First-principles data

Task: estimate the PBEsol on HSE06 geometries result for a pair made of a substitutional Au impurity and a substitutional In impurity in diamond cubic silicon (Fd3̄m) (charge +1, spin 1/2, about Cs symmetry, nucleus: Si with 4 Si at 2.35 to 2.36 Å, 3.73 Å from the atom with the most spin, mean of 2 alike).
Answer: net spin on the atom (in its Voronoi cell) 0.025 electrons

Q: What does PBEsol ΔSCF on HSE06 geometries give for a Hf atom (bonded to 1 H at 1.90 Å and 6 O at 1.98 to 2.50 Å; bonded to the added H; 3.5 Å into the amorphous HfO2 from the interface) at interstitial H (charge -1; 2.9 Å into the amorphous HfO2 from the interface) in a stack of amorphous HfO₂ film on amorphous SiO₂ (remark: atoms' shifts narrowly missed their lab check; one small model of the interface; includes a wider rearrangement of the stack; the frozen core made Hf's shifts 21% too large in test molecules)?
A: The core-level Hf 4f binding-energy shift (relative to the same atom without the defect) is -0.43 eV, the initial-state part of the Hf 4f shift (relative to the same atom without the defect) is -0.32 eV and the final-state (screening) part of the Hf 4f shift (relative to the same atom without the defect) is -0.11 eV.

Task: estimate the DFT-HSE06 result for a single arsenic vacancy near the interface of fully strained Al₀.₂₅Ga₀.₇₅As on (001)-oriented GaAs (0.7 Å from the interface 1 plane, in GaAs, coordinated to 4 Ga) (remark: one site in one model; a metastable level; the defect moves or rebonds away from this site; not converged with the cell's size; this method missed its lab check).
Answer: transition level above valence band of GaAs (-1/-2) 1.21 eV, transition level below conduction band of GaAs (-1/-2) 0.04 eV, transition level above valence band of Al0.25Ga0.75As (-1/-2) 1.34 eV, transition level below conduction band of Al0.25Ga0.75As (-1/-2) 0.23 eV, transition level above valence band of GaAs (-2/-3) 0.73 eV and transition level below conduction band of GaAs (-2/-3) 0.52 eV

Task: estimate the DD-PBE0 on HSE06 geometries result for Hg on Mg's site in MgO (Fm-3m) (charge -1, spin 1/2, about Oh symmetry, nucleus: O with 5 Mg at 1.93 to 2.12 Å and 1 Hg at 2.36 Å, 2.36 Å from the atom with the most spin, mean of 6 alike).
Answer: isotropic ¹⁷O hyperfine coupling a -114 MHz, axial ¹⁷O hyperfine coupling b (A∥ = a + 2b) -12.5 MHz, quadrupole coupling eQVzz/h of ¹⁷O 0.33 MHz and net spin on the atom (in its Voronoi cell) 0.083 electrons

Q: What does B3LYP-D4/C-PCM give for the breaking of the boron–oxygen bond of B(OH)₂–OSi(OH)₃, a molecular model of borosilicate glass, by the F⁻ anion in water (1 M etchant, 6 more waters treated explicitly, associative channel) (remark: this method missed its lab check)?
A: The Gibbs energy rise at 25 °C (between the two points that set ωB97M-V's barrier) is 53.3 kJ/mol.

Task: estimate the ωB97M-V/SMD//B3LYP-D4 result for the cleavage of the Ge–O bond by H₃PO₄ in water for the Ge(OH)₃-OGe(OH)₃ cluster model of GeO₂ (1 extra explicit H2O, etchant concentration 1 mol/L, stepwise via adduct) (remark: this method missed its lab check).
Answer: Gibbs energy of the reactant complex relative to the separated reactants (25 °C) -7.6 kJ/mol, Gibbs energy of the first transition state relative to the separated reactants (Ge-O forms and H transfer, 25 °C) 16.7 kJ/mol, Gibbs energy of the first intermediate relative to the separated reactants (adduct, 25 °C) 14.2 kJ/mol, Gibbs energy of the second intermediate relative to the separated reactants (adduct, 25 °C) 8.8 kJ/mol, Gibbs energy of the third transition state relative to the separated reactants (2 H transfers, 25 °C) 32.6 kJ/mol and Gibbs energy of the third intermediate relative to the separated reactants (adduct, 25 °C) 22.4 kJ/mol

Q: What does PBEsol on r²SCAN geometries give for Pd migration by the vacancy mechanism in TiSi2 (Cmcm) (on Si's site, paired with a vacancy of Si, axes a < c < b) (remark: not checked against measurements)?
A: The solute-vacancy binding energy (positive if they attract) is -0.21 eV.

Q: What does r²SCAN ΔSCF give for a pair made of a Lu substitutional on Hf and a S substitutional on O in m-hafnium oxide (charge +3, on the O site with 3 Hf at 2.04 to 2.14 Å, atom: O with 1 S at 1.58 Å, 1 Hf at 2.21 Å and 1 Lu at 2.33 Å, 1.6 Å from the defect) (remark: such values missed their lab check)?
A: The core-level O 1s binding-energy shift (relative to the same site in the perfect crystal) is 3.21 eV, the core-level O 1s binding-energy shift (relative to the mean over O's sites in the perfect crystal) is 2.96 eV, the initial-state part of the O 1s shift (relative to the same site in the perfect crystal) is 3.05 eV and the final-state (screening) part of the O 1s shift (relative to the same site in the perfect crystal) is 0.16 eV.

Q: What does r²SCAN ΔSCF on r²SCAN+rVV10 geometries give for a Si atom (in Cl5Si2; bonded to 2 Cl and Si, and to O of the surface) of the adsorbed product of the step O-H* + Si2Cl6 → O-Si(SiCl3)Cl2* + HCl (SiCl3 = trichlorosilyl) on hydroxylated rutile SnO2(110), with 4.7 terminal OH and 4.7 bridging OH per nm² (coverage 0.78 per nm²) (remark: not checked against measurements; the product may have lower forms)?
A: The core-level Si 2p3/2 binding-energy shift (relative to Si bonded to 3 Cl and Si in gaseous Si2Cl6) is -1.75 eV, the initial-state part of the Si 2p3/2 shift (relative to Si bonded to 3 Cl and Si in gaseous Si2Cl6) is -0.92 eV and the final-state (screening) part of the Si 2p3/2 shift (relative to Si bonded to 3 Cl and Si in gaseous Si2Cl6) is -0.83 eV.

Q: What does HSE06 on r²SCAN geometries give for a Ga atom (with a share of the trapped electrons; neighbours O at 1.88, 1.89 and 1.92 Å; nearest metal Ga at 2.60 Å; 1.68 Å from the defect) at an O vacancy with one H 3.7 Å away (charge -1; as H on metal; the missing O was bonded to 1 In, 1 Ga and 2 Zn; the metals nearest to the vacant site are Ga at 1.2 Å, Ga at 1.7 Å, Ga at 2.8 Å, Zn at 3.0 Å and In at 3.3 Å) in amorphous InGaZnO4 (cooled at 3 K/ps) (remark: such values missed their lab check; a learned potential made the glass; it may ionize in a larger cell; metals trap two of the electrons, and in HSE06 such forms are almost never as stable as charge +1)?
A: The quadrupole coupling C_Q of ⁷¹Ga is -20.9 MHz and the field-gradient asymmetry η is 0.51.

Q: What does binary-encounter-Bethe (BEB) theory on G0W0 levels//ωB97X-D3(BJ) give for gaseous NbO (name: niobium monoxide) (remark: not checked against measurements)?
A: The peak total electron-impact ionization cross section is 7.90 Å² and the electron energy at the peak of the ionization cross section is 65 eV.

Task: estimate the r²SCAN+rVV10 result for Fe-substituted 2H-MoS₂ (P63/mmc, 4.17% of Mo replaced, N_Fe = 7.7×10²⁰ cm⁻³) (bulk layered crystal, periodic array of neutral dopants, at the undoped r2SCAN+rVV10 lattice, lowest competing form, site symmetry -6m2) (remark: not checked against measurements).
Answer: energy relative to the preferred form with site symmetry mm2 0.09 eV, mean nearest-neighbor distance of Fe 2.299 Å, displacement of Fe from the lattice site 0.00 Å and magnetic moment per dopant 2 μB

Q: What does RPBE give for cubic niobium nitride (NbN) (Fm3̄m) (tensile loading in the [210] direction, uniaxial stress state) (remark: not checked against measurements; in r2SCAN the structure is unstable, or nearly so, even before it's strained; earlier instabilities weren't tested)?
A: The engineering tensile strain at the peak stress is 6.6 %.

Task: estimate the harmonic transition-state theory on RPBE//rev-vdW-DF2 result for the elementary step Rh(CH₃C(O)CHC(CH₂)O)(CO)₂* → Rh(CO)₂* + CH₃C(O)CHC(CH₂)O* over the Rh(111) slab (remark: a ligand is bound by another atom than usual; DFT didn't follow the whole path).
Answer: log10 of the backward rate constant in s⁻¹ (300 °C, per site at unit coverages) 9.9

Q: What does ωB97M-V/C-PCM//B3LYP-D4 give for the cleavage of the V–O bond by H₃PO₄ in water for the VO(OH)₂-OVO(OH)₂ cluster model of V₂O₅ (3 additional explicit water molecules, 1 M etchant, pathway in which the metal first binds the incoming group) (remark: this method missed its lab check; in ωB97M-V/SMD it lies below a neighboring minimum, so is no barrier from that side; includes the metal's uptake of water; the metal may hold too few waters; forms with a further bridge, which can be much lower, were left out)?
A: The Gibbs energy of the first transition state relative to the separated reactants (V-O forms, 25 °C) is 32.4 kJ/mol.

Task: estimate the optB88-vdW//rev-vdW-DF2 result for OH* on NbSi₂(101̄2) (Si-terminated) with 13.7 O per nm² pre-adsorbed (surface cell area 1.53 nm²) (remark: the same calculation in rev-vdW-DF2 missed its lab check on clean surfaces; the surface itself rearranges; the layer has a lower arrangement that the search missed; may include a further rebuilding of the surface).
Answer: formation energy (against H2O(g) and H2(g)) -2.74 eV